Calculated properties

* hexagonal LaCu in No. 194: PBEsol+SOC density of states within about 0.2 eV of the Fermi level 0.985 states/eV per atom
* Ba2CaN2 in I4/mmm: rSCAN density of states within about 0.2 eV of the Fermi level 0.841 states/eV per atom
* χ-WCo$_3$: optB86b-vdW density of states within about 0.2 eV of the Fermi level 0.795 states/eV per atom, spin polarisation near the Fermi level -3.11 %, largest spin moment on one atom 0.290 μB
* MgV2TaO6 in R3: PBEsol density of states within about 0.2 eV of the Fermi level 0.593 states/eV per atom, spin polarisation near the Fermi level 98.58 %, largest spin moment on one atom 2.058 μB
* LaNiCoSn2 in P4/nmm: r²SCAN+rVV10 density of states within about 0.2 eV of the Fermi level 0.687 states/eV per atom, spin polarisation near the Fermi level -15.90 %, largest spin moment on one atom 1.236 μB
* monoclinic Y$_2$Mn$_2$Ga$_2$Ge in No. 12: optB88-vdW density of states within about 0.2 eV of the Fermi level 0.691 states/eV per atom
* orthorhombic CrFeH in No. 51: rVV10 density of states within about 0.2 eV of the Fermi level 0.831 states/eV per atom
* cubic LaCoZn$_3$ in No. 221: SCAN density of states within about 0.2 eV of the Fermi level 0.621 states/eV per atom, spin polarisation near the Fermi level -5.65 %, largest spin moment on one atom 1.175 μB
* Ag5Mg3 in C2/m: HSE03 density of states within about 0.2 eV of the Fermi level 0.264 states/eV per atom
* hexagonal CuZnAs in No. 186, -3% biaxial strain in the (11-20) plane: PBEsol density of states within about 0.2 eV of the Fermi level 0.084 states/eV per atom, energy relative to the unstrained cell 13.64 meV/atom, mean in-plane stress, positive in tension -4.386 GPa
* monoclinic MnPt$_2$ in No. 12: optPBE-vdW density of states within about 0.2 eV of the Fermi level 0.740 states/eV per atom, largest spin moment on one atom 3.688 μB
* tetragonal SrZrSb in No. 139, +3.6% biaxial strain in the (001) plane: LDA density of states within about 0.2 eV of the Fermi level 1.020 states/eV per atom, mean in-plane stress, positive in tension 3.506 GPa
* orthorhombic TiMnFePt in No. 47, +1.2% uniaxial strain along [001]: AM05 density of states within about 0.2 eV of the Fermi level 0.727 states/eV per atom, mean Fermi velocity 2.685 10⁵ m/s, spin polarisation near the Fermi level -23.50 %, largest spin moment on one atom 2.983 μB
* tetragonal PtCoGeSi in No. 99: PBEsol density of states within about 0.2 eV of the Fermi level 0.661 states/eV per atom, mean Fermi velocity 2.909 10⁵ m/s, shear modulus (Hill average) 46.42 GPa, Young's modulus (Hill average) 128.6 GPa, elastic constant C11 192.4 GPa, elastic constant C12 182.5 GPa
* cubic Ta$_3$Os in No. 223: BLYP density of states within about 0.2 eV of the Fermi level 0.611 states/eV per atom
* monoclinic copper thiochromite in No. 12: PBEsol (remark: not the ground state) density of states within about 0.2 eV of the Fermi level 0.621 states/eV per atom, spin polarisation near the Fermi level 8.27 %, largest spin moment on one atom 1.053 μB, energy relative to the I41/amd structure 70.14 meV/atom